Calculated properties

Formula, Symmetry, Case, Functional, Remark, Result
Al4Ni, I4/m, "(001) facet, 9.7 Å film", LDA, -, density of states N(E) averaged over approximately EF ± 0.2 eV 0.326 states/eV per atom
monoclinic MoTe2, -, "2D form, 3 layers", PBE+D3(BJ), -, density of states N(E) averaged over approximately EF ± 0.2 eV 0.328 states/eV per atom
BrOTi, Pmmn, -, rev-vdW-DF2, -, density of states N(E) averaged over approximately EF ± 0.2 eV 0.551 states/eV per atom
As2CaPd2, I4/mmm, "(100) facet, 6.4 Å film", r2SCAN, -, density of states N(E) averaged over approximately EF ± 0.2 eV 0.374 states/eV per atom
delafossite CoO2Pt, -, "(11-20) facet, 4.2 Å film", r2SCAN, -, density of states N(E) averaged over approximately EF ± 0.2 eV 0.564 states/eV per atom
CoMn, P-6m2, "(11-20) facet, 3.7 Å film", PBEsol, doubtful, density of states N(E) averaged over approximately EF ± 0.2 eV 2.295 states/eV per atom
Ti, -, "film, in (11-20) orientation,, about 9 Å thick, with Ta for the outermost Ti", PBE, -, density of states N(E) averaged over approximately EF ± 0.2 eV 1.574 states/eV per atom
Au5CuSn6, P-3m1, "(10-10) facet, 11.2 Å film", PBEsol, -, density of states N(E) averaged over approximately EF ± 0.2 eV 0.498 states/eV per atom
Ge2W, I4/mmm, -, r2SCAN+rVV10, -, density of states N(E) averaged over approximately EF ± 0.2 eV 0.240 states/eV per atom; Fermi velocity averaged over the Fermi surface 4.677 10⁵ m/s
NbMoS4, Cm, -, PBE+D3(BJ), -, density of states N(E) averaged over approximately EF ± 0.2 eV 0.486 states/eV per atom
BaAl4, I4/mmm, "(100) surface, 18.1 Å film", PBEsol, doubtful, density of states N(E) averaged over approximately EF ± 0.2 eV 0.312 states/eV per atom
Hf3S4, C2/m, "(001) facet, 5.6 Å film", PBEsol, -, density of states N(E) averaged over approximately EF ± 0.2 eV 0.361 states/eV per atom
Ru2Ti, I4_1/amd, "(001) facet, 11.7 Å film", PBEsol, -, density of states N(E) averaged over approximately EF ± 0.2 eV 1.350 states/eV per atom
CGePbSi, R3m, -, PBE, -, density of states N(E) averaged over approximately EF ± 0.2 eV 0.070 states/eV per atom
CuSi2P3, P3m1, "(11-20) surface, 7.5 Å film", PBE, -, density of states N(E) averaged over approximately EF ± 0.2 eV 0.495 states/eV per atom
TiTaSi4, P21/m, "(010) surface, 7.1 Å film", LDA, -, density of states N(E) averaged over approximately EF ± 0.2 eV 0.412 states/eV per atom